Calculated properties

Calculations on Ga₄GeSb₂Te (I4̄, tetragonal) (temperature: 900, bands: hse06, carriers: electrons, doping: 19) with phonons at Γ and the response to a field (r²SCAN+rVV10) yield an ε_static as supplied to AMSET of 16.2 and an effective polar optical phonon energy of 25 meV.

With DFT (PBEsol), we obtain for the (103) facet of YCu₂Ge₂ (I4/mmm, tetragonal) a workfunction of 4.14 eV.

Calculations on B2 YAl with r²SCAN, at 300 K with vibrations yield a r2SCAN volume at 300 K including vibrational effects of 23.66 A^3/atom.

With r²SCAN+rVV10, harmonic, we obtain for Mg2ZnAs2 (P3m1) (element: Mg) an RMS displacement of Mg along one axis at 298 K (r2SCAN) of 0.114 Å.

With r²SCANh, we obtain for powellite (calcium molybdate) an ε(0) of 10.6. As measured, it has a static permittivity of 10.79.

With r²SCAN+rVV10, we obtain for 3R-tantalum disulfide (R3m, rhombohedral) a bulk modulus of 54 GPa.

Calculations on Cu6ZnFe2Ge3S12 (I-4) with r2SCAN meta-GGA yield an atomic volume of 18.4 A^3/atom.

With r²SCANh, we obtain for langasite-type STGS a magnetic moment of 0.00 μ_B/atom.